We ran r2SCAN-D4/SMD//B3LYP-D4 on Si–N bond cleavage in Si(OH)₃-N(CH₃)SiH₃ (a cluster model of SiCN) by HF₂⁻ in aqueous solution (extra explicit waters: 3, etchant: 1 M, mechanism: associative) (remark: this method missed its lab check; ωB97M-V's Si-N barriers are far below those from measured etch rates) and found that its ΔG‡ at 25 °C (maximum rise in G from the reactants or any prior minimum) is 44.4 kJ mol⁻¹ and its log10 of the Eyring rate constant per bond (s⁻¹) at 25 °C and 1 M etchant is 5.0.
We ran LC-ωPBE-D3(BJ)/SMD//B3LYP-D4 on the aqueous cleavage of the Si-O bond of Si(CH3)2F-OSiH3 (a cluster model of a low-k organosilicate) by water (3 further explicit waters, in pure water, associative path) (remark: this method missed its lab check) and found that its ΔG‡ at 25 °C (maximum rise in G from the reactants or any prior minimum) is 93.9 kJ mol⁻¹ and its log10 of the per-bond transition state theory rate in s⁻¹ at 25 °C in pure H2O is -3.7.
We ran PBE0-D3(BJ)/SMD//B3LYP-D4 on HF₂⁻-induced rupture of the Ge–Ge bond in the model germanium cluster Ge(OH)₃-GeH₃ in water with NH₄⁺ present (direct mechanism without adduct formation, not the lowest-energy route found, 3 extra explicit waters, 1 mol L⁻¹ pre-associated etchant) (remark: this method missed its lab check; ωB97M-V's barriers for Ge and SiGe are far above those from measured etch rates) and found that its ΔG‡ at 25 °C (maximum rise in G from the reactants or any prior minimum) is 146.2 kJ mol⁻¹.
We ran PBE0-D3(BJ)/SMD//B3LYP-D4 on the aqueous cleavage of the Si-O bond of Si(OH)3-OH by HF2⁻ (4 further explicit waters, etchant at 1 mol/L, an alternative to the lowest path found, associative path) (remark: this method missed its lab check) and found that its ΔG‡ at 25 °C (maximum rise in G from the reactants or any prior minimum) is 58.5 kJ mol⁻¹.
We ran ωB97M-V/SMD//B3LYP-D4 on In–O bond cleavage in In(OH)F(H₂O)-OIn(OH)₂(H₂O) (a cluster model of In₂O₃) by HF₂⁻ in aqueous solution (pathway other than the lowest located, new ligand first coordinates at the metal center, 3 additional waters treated explicitly, 1 molar etchant) (remark: this method missed its lab check; the metal has fewer neighbors than in many solids, so may react far more easily than its film; the metal may hold too few waters; ωB97M-V's barriers on metals are below measured ones; forms with a further bridge, which can be much lower, were left out) and found that its ΔG‡ at 25 °C (maximum rise in G from the reactants or any prior minimum) is 46.5 kJ mol⁻¹.
When H₃O⁺-mediated Ge–Si bond hydrolysis in GeH(SiH₃)₂–SiH₃ (SiGe cluster model) in aqueous solution (explicit solvation by 3 extra waters, 1 molar etchant, direct channel, not via an adduct) is calculated with ωB97M-V/SMD//B3LYP-D4 (remark: this method missed its lab check; ωB97M-V's barriers for Ge and SiGe are far above those from measured etch rates), the ΔG‡ at 25 °C (maximum rise in G from the reactants or any prior minimum) is 208.5 kJ mol⁻¹, the log10 of the Eyring rate constant per bond (s⁻¹) at 25 °C and 1 M etchant is -23.7 and the base-10 logarithm of the second-order rate constant per bond in L/(mol·s) from the Eyring equation at 25 °C and infinite dilution is -23.7.
When the oxidative attack of aqueous H₂O₂, accompanied by the H₃O⁺ ion, on the In–As bond of the In(OH)₂(H₂O)-AsH₂ cluster representing InAs (3 further explicit waters, etchant at 1 mol/L, its parts already together, a second alternative to the lowest path found, multistep oxidation) is calculated with PBE0-D3(BJ)/SMD//B3LYP-D4 (remark: this method missed its lab check; the metal has fewer neighbors than in many solids, so may react far more easily than its film; the metal may hold too few waters; ωB97M-V's barriers on metals are below measured ones), the ΔG‡ at 25 °C (maximum rise in G from the reactants or any prior minimum) is 107.6 kJ mol⁻¹.
We ran ωB97M-V/C-PCM//B3LYP-D4 on the breaking of the Zr-O bond in a cluster model of ZrO₂, Zr(OH)F₂-OZr(OH)₃, on reaction with F⁻ in the aqueous phase (pathway other than the lowest located, new ligand first coordinates at the metal center, 3 additional waters treated explicitly, 1 molar etchant) (remark: this method missed its lab check; the metal has fewer neighbors than in many solids, so may react far more easily than its film; the metal may hold too few waters; ωB97M-V's barriers on metals are below measured ones; forms with a further bridge, which can be much lower, were left out) and found that its ΔG‡ at 25 °C (maximum rise in G from the reactants or any prior minimum) is 79.7 kJ mol⁻¹.